Simulation summary

r2SCAN run on MgCu2Ag (P4mm) finished: volume = 15 Å³/atom
r2SCAN run on HfCo3 (R-3m) finished: volume = 13 Å³/atom
r2SCAN run on Cu2Au4O3 (P-3m1) (remark: the magnetic order is undecided) finished: net magnetic moment μ = 0.1 μB/atom
r²SCAN+rVV10 run on SmPtGeBr7 (C2/m) (remark: 4f moments left out) finished: net magnetic moment μ = 0.0 μB/atom
r2SCAN run on VCrZn (P4/nmm) finished: net magnetic moment μ = 0.0 μB/atom
HSE06 run on InAlSe2 (C2/c) finished: calculated minimum direct energy gap = 0.98 eV, calculated band gap with SOC = 0.56 eV
r²SCAN+rVV10 run on NiPo (P4/nmm), (001) facet, spin polarization neglected finished: vacuum work function = 4.3 eV
PBEsol run on PdIn (P213) finished: net magnetic moment μ = 0.0 μB/atom
r2SCAN run on Mg3O2 (P-3m1) finished: heat of formation = -2.4 eV atom⁻¹
HSE06 fit to orders, Monte Carlo run on Fe2TiO4 (C2/m), transition: Curie finished: T_C (HSE06, energy mapping) = 45 K [measured: Fe2TiO4 (inverse spinel, Fd-3m): Curie temperature 142 K (weak ferromagnetism from canted sublattices, approximate)]
r2SCAN run on MgBe8C3N2 (I-4m2) finished: bulk modulus = 188 GPa
r2SCAN run on Ca2NbMoO6 (P21/c) finished: bulk modulus = 177 GPa